Within transition-state theory on rev-vdW-DF2 on r2SCAN+rVV10 geometries, one CH4 molecule on free-standing graphene with a ten-atom hole (two fused rings) whose 8 rim atoms each carry one H (remark: not checked against measurements; rough, by a factor of ten or more; no tunnelling) is found to have a log10 of the through-sheet barrier-crossing rate (s⁻¹ per pore, from the gas phase at 1 bar, 25 °C) of -0.7 and a log10 of the through-sheet barrier-crossing rate (s⁻¹ per pore, from the gas phase at 1 bar, 400 °C) of 3.6.

Within transition-state theory on HSE06-D3(BJ) on r2SCAN+rVV10 geometries, one Ar atom on free-standing graphene with a divacancy whose 4 rim atoms are replaced by N (remark: not checked against measurements; rough, by a factor of ten or more; no tunnelling) is found to have a log10 of the through-sheet barrier-crossing rate (s⁻¹ per pore, from the gas phase at 1 bar, 25 °C) of -111.5 and a log10 of the through-sheet barrier-crossing rate (s⁻¹ per pore, from the gas phase at 1 bar, 400 °C) of -46.2.

Within transition-state theory on r2SCAN+rVV10, a single H$_2$O molecule on a free-standing h-BN monolayer with a pore formed by removing one six-membered ring and passivating each of the 6 edge atoms with one H (remark: not checked against measurements; rough, by a factor of ten or more; no tunnelling) is found to have a log10 of the through-sheet barrier-crossing rate (s⁻¹ per pore, from the gas phase at 1 bar, 25 °C) of -8.4, a base-10 logarithm of the per-pore translocation prefactor in s⁻¹ from the gas phase at 1 bar and 25 °C of 3.7, a log10 of the through-sheet barrier-crossing rate (s⁻¹ per pore, from the gas phase at 1 bar, 400 °C) of -0.8 and a base-10 logarithm of the per-pore translocation prefactor in s⁻¹ from the gas phase at 1 bar and 400 °C of 4.6.

Within transition-state theory on HSE06-D3(BJ) on r2SCAN+rVV10 geometries, an individual Ne atom on a suspended single-layer h-BN membrane with an isolated nitrogen monovacancy (the relaxed defect's two sides differ, and one is called the upper) (remark: not checked against measurements; rough, by a factor of ten or more; no tunnelling) is found to have a log10 of the through-sheet barrier-crossing rate (s⁻¹ per pore, from the gas phase at 1 bar, 25 °C) of -99.8 and a log10 of the through-sheet barrier-crossing rate (s⁻¹ per pore, from the gas phase at 1 bar, 400 °C) of -40.9.